Calculated properties

hexagonal Nb2ScB6 [P6/mmm, No. 191], (10-10) surface, 9.3 Å film
functional: LDA
work function Φ: 4.97 eV

rhombohedral Ru3V2Ge2 [R3m, No. 160], (11-20) surface, 6.2 Å film
functional: HSE06
work function Φ: 4.52 eV

tetragonal UPS [P4/nmm, No. 129], (1 0 0) surface, 14.8 Å film
functional: r2SCAN
work function Φ: 3.78 eV

tetragonal Ru5Zr4Y [P4/mmm, No. 123], (1 0 1) surface, 9.6 Å film
functional: r2SCAN+rVV10
work function Φ: 3.63 eV

tetragonal Au2Sc2Mg [P4/mbm, No. 127], (1 0 0) surface, 7.6 Å film
functional: MS-B86bl
work function Φ: 3.58 eV

orthorhombic AgMo3 [Cmmm, No. 65], (0 1 0) surface, 8.7 Å film
functional: r2SCAN
work function Φ: 4.49 eV

orthorhombic Al2PdTi3 [Cmmm, No. 65], (1 0 0) surface, 5.7 Å film
functional: HSE06
work function Φ: 3.87 eV

tetragonal AgZr4 [I4/m, No. 87], (1 1 0) surface, 5.0 Å film
functional: PBEsol
work function Φ: 3.40 eV

tetragonal Pt2HfScSr [I-4m2, No. 119], (1 0 0) surface, 9.1 Å film
functional: HSE06
work function Φ: 3.40 eV

orthorhombic FeTlBr3 [Pnma, No. 62], (0 0 1) surface, 15.1 Å film
functional: PBEsol
work function Φ: 4.61 eV

rhombohedral Sn4AuNi2 [R-3m, No. 166], (11-20) surface, 8.4 Å film
functional: HSE06
work function Φ: 4.60 eV

NiRuSi, (001)-oriented slab, about 10 Å thick (on the ordered crystal's own axes), with Ir for the outermost Ni
functional: PBEsol
work function Φ: 4.95 eV

hexagonal Ni6YGe6 [P6/mmm, No. 191], (10-11) surface, 7.7 Å film
functional: r2SCAN
work function Φ: 4.67 eV

hexagonal CaSb [P6_3/mmc, No. 194], (10-10) surface, 4.1 Å film
functional: r2SCAN
work function Φ: 2.95 eV

monoclinic Hg2Rb4O [C2/m, No. 12], (1 1 0) surface, 8.2 Å film
functional: LDA
work function Φ: 2.17 eV

Ga [Cmcm], (010) surface, 16.0 Å film
functional: HSE06
work function Φ: 4.40 eV
measured: Ga (Cmce): work function = 4.4 eV (polycrystal)

NiCuIn4, (101) film, about 7 Å thick ({111} on the underlying cubic axes), with Al for the outermost In
functional: PBEsol
work function Φ: 4.04 eV

monoclinic Ir4La8Ba [C2/m, No. 12], (1 1 0) surface, 8.2 Å film
functional: HSE06
work function Φ: 2.59 eV

In2AuPd, (110)-oriented slab, about 12 Å thick
functional: mBEEF
work function Φ: 4.59 eV

orthorhombic Sn2RhCa [Cmcm, No. 63], (0 0 1) surface, 11.2 Å film
functional: LDA
work function Φ: 4.02 eV

hexagonal Ni6Ge2Si [P-62m, No. 189], (10-10) surface, 11.1 Å film
functional: HSE12s
work function Φ: 4.88 eV

Zn3Y, (001)-oriented slab, about 10 Å thick, with Li for the outermost Zn
functional: optB88-vdW
work function Φ: 2.78 eV

tetragonal BiSc3Te2 [I4/mmm, No. 139], (1 1 0) surface, 8.8 Å film
functional: r2SCAN
work function Φ: 3.32 eV

tetragonal Sn4Ir4In2Ca [I-42m, No. 121], (0 0 1) surface, 9.6 Å film
functional: r2SCAN+SOC
work function Φ: 4.75 eV

TiGeTe4, neutral titanium vacancy defect in a sheet, 36-atom cell
functional: LDA
work function Φ: 4.89 eV

Mg2YNi [Cmcm], (010) surface, 9.9 Å film
functional: LDA
work function Φ: 3.16 eV

Ni4Pd, (110)-oriented slab, about 9 Å thick ({100} on the underlying cubic axes), with Au for the outermost Pd
functional: LDA
work function Φ: 5.20 eV

Ru2CoNi3 [P3m1], (11-20) surface, 5.2 Å film
functional: HSE06
remark: doubtful
work function Φ: 4.18 eV

hexagonal InHf4C2Sb [P-6m2, No. 187], (11-20) surface, 5.0 Å film
functional: r2SCAN+SOC
work function Φ: 3.83 eV

hexagonal Al6MnSi2 [P-62m, No. 189], (10-10) surface, 17.7 Å film
functional: BEEF-vdW
work function Φ: 4.01 eV

trigonal InZn2Sb2 [P-3m1, No. 164], (10-11) surface, 13.4 Å film
functional: PBEsol
work function Φ: 4.35 eV

orthorhombic NiCo2TiSi2 [Pmn2_1, No. 31], (1 0 0) surface, 7.2 Å film
functional: PBEsol
work function Φ: 4.69 eV